First-principles data

alpha-quartz SiO2 (space group P3221), F on O's site next to F on O's site, charge +1, spin 1/2, about C1 symmetry, nucleus: F with 2 Si at 1.68 to 1.86 Å, part of the defect, 4.56 Å from the atom with the most spin; HSE06 (remark: this charge is never the stable one; in a test radical the isotropic part was over 25% off the all-electron value); smallest-magnitude principal value of the ¹⁹F hyperfine tensor 11.5 MHz; middle-magnitude ¹⁹F HFC tensor principal component 11.9 MHz; largest-magnitude principal value of the ¹⁹F hyperfine tensor 18.5 MHz; core-electron contribution A_1c to the ¹⁹F Fermi contact term 0.01 MHz
gaseous NI2, name: nitrogen diiodide; PBE0-D3(BJ)//ωB97X-D3(BJ) (remark: not checked against measurements; a ground state's spin is unsure); adiabatic IE 8.84 eV
W6 cluster adsorbed on clean TiC(100), most favorable adsorption geometry found, cluster unreacted with the surface; RPBE (remark: the same calculation in r2SCAN+rVV10 missed its lab check); binding energy per atom relative to isolated adatoms (positive = bound) 1.24 eV; ΔE for detaching one adatom to infinite separation on the surface 1.46 eV; energy per metal atom referenced to the bulk phase of the metal 1.83 eV; average binding energy per atom of the supported cluster, free-atom reference (positive = bound) 5.83 eV; ΔE of fission into supported clusters of size 4 and 2 2.37 eV
OH-covered monoclinic HfO2(-111) (2.3 terminal OH nm⁻², 2.3 bridging OH nm⁻²), band of the O-H stretch of hydrogen-bonded OH bonded to two Hf (one mode per cell) at the reacting site before the step OH* + CF3COOH → O2CCF3* + H2O, 1.3 nm² supercell; PBEsol; average length of the bonds undergoing the stretching vibration 1.030 Å
bare W(110), MoOCl4 adsorbed on a full inhibitor layer of trimethoxy(propyl)silane (bound by Si(nPr)(OMe)3 → SiC5H13O2* + CH2O* + ½ H2; 2.0 per nm²), 1.48 nm² cell; transition-state theory on optB88-vdW//r²SCAN+rVV10 (remark: not checked against measurements; each molecule is taken to wait as the bound ion; the adsorbed precursor is ionized, so this holds only at about one per cell; with estimated vibrations); activation energy of non-dissociative desorption at 400 °C (Arrhenius) 2.65 eV; log10 of the rate coefficient for molecular desorption in s⁻¹ at 250 °C -9.0; log10 of the rate coefficient for molecular desorption in s⁻¹ at 400 °C -3.3; log10 of the rate coefficient for molecular desorption in s⁻¹ at 550 °C 0.3
individual Rh ad-atom on Rh(111) whose topmost layer has one in four atoms replaced by Mn; PBEsol (remark: the added element's arrangement is assumed); distance to the closest Mn atom at the energetically most favorable site 2.26 Å; height above the topmost atom of the clean surface at the most stable adsorption site 1.69 Å; net Bader charge at the lowest-energy adsorption site -0.14 e; unsigned Hirshfeld spin moment of the adatom in its ground-state adsorption site 0.40 Bohr magnetons
H interstitial in amorphous In-Zn-O (In:Zn = 1:2), charge state -1, H forms a hydroxyl on an O with two Zn neighbours (1.98, 2.12 Å) and one In (2.57 Å), nearest other O 2.33 Å from H; r2SCAN (remark: a learned potential made the glass; this method's wavenumbers just missed their lab check); harmonic vibrational frequency of the O-H stretch 3619 cm-1; O–H bond length 0.973 Å; net Bader charge of H 0.57 e
pristine Ru(0001), reaction Hf(NMe2)4 → C8H23HfN4* + H* (by C-H scission; Hf(NMe2)4 = tetrakis(dimethylamido)hafnium) at a full inhibitor layer of trichloro(propyl)silane (bound by Si(nPr)Cl3 → SiC3H7Cl* + 2 Cl*; 1.3 per nm²), 1.57 nm² surface unit cell, gas-phase pressure of 10 Pa; transition-state theory on r²SCAN+rVV10 (remark: not checked against measurements; with estimated vibrations); Arrhenius activation energy E_a with the adsorbed state as initial state, T = 250 °C 0.42 eV; log10 of the prefactor of the reaction from the adsorbed state in s⁻¹ at 250 °C 13.1; base-10 logarithm of the unimolecular rate constant from the adsorbed state in s⁻¹ at 250 °C 9.1; lg(k_rev/s⁻¹), T = 250 °C 4.8; log10 of the reaction probability per impingement at T = 250 °C 0.0
bond-breaking step that turns adsorbed CH3CH2CC into adsorbed CH3CHCC plus hydrogen adatom on Co/Si-terminated CoSi2(110); rev-vdW-DF2 (remark: this method missed its lab check); activation energy from the adsorbed reactant 0.82 eV
wurtzite Al0.75Sc0.25N with Hf on 8.33% of the cation sites and C on 8.33% of the anion sites, fully relaxed, one Al32Sc12Hf4C4N44 SQS, uniform switching through the layered hexagonal (P6_3/mmc) structure; r²SCAN+rVV10 (remark: not checked against measurements); ferroelectric switching barrier 97.7 meV per formula unit; relative energy of the reversed state (initial state = 0, dopants not redistributed) 19.8 meV per formula unit; half of the polarisation reversal 2P_s along the c-axis 102.7 μC/cm2
lithium interstitial in amorphous GeO2, net charge +1, mean of the cells; r2SCAN (remark: a learned potential made the glass); Bader charge of Li in the initial-state minimum before the hop 0.93 e; total spin moment at the initial state (IS) of the hop 0 Bohr magnetons; nearest-neighbour distance of Li in the initial state of migration 1.98 Å; strain energy of the glass in the initial state of migration 0.47 eV
HCOOH adsorbed on hydroxylated wurtzite ZnO(10-10), with 3.0 terminal OH, 3.0 bridging OH and 3.0 H2O per nm², coverage 0.75 per nm², intact; ωB97M-V//r²SCAN+rVV10 (remark: not checked against measurements; at best metastable, as a reacted form is lower in r2SCAN+rVV10); adsorption energy (negative if bound) -0.73 eV